Crystal	Case	Method	Remark	Bader charge on Cl in the ground state [e]	net Bader charge of the core-ionized chlorine atom, core-hole charge included [e]	Bader electrons gained by the adsorbate upon core-hole creation (overestimates the charge transfer)
fluorinated monoclinic HfO2(-111), with 18.3 F per nm²	Cl atom (bonded to Ta; Cl-Ta 2.29 Å; one of 2 alike) of intact adsorbed TaCl5, coverage 0.76 per nm²	r2SCAN on r2SCAN+rVV10 geometries	the surface is metastable, as it has a lower form; partly dissociated, with a bond stretched by over 18%; a bond of the surface opens	-0.47	0.12	0.11
AlN(10-10), with one NH2 on each top Al and one H on each top N	Cl atom (bonded to Al; accepting 2 H bonds from N) of intact adsorbed AlMe2Cl, coverage 1.08 per nm²	r2SCAN on r2SCAN+rVV10 geometries	-	-0.83	-0.03	0.12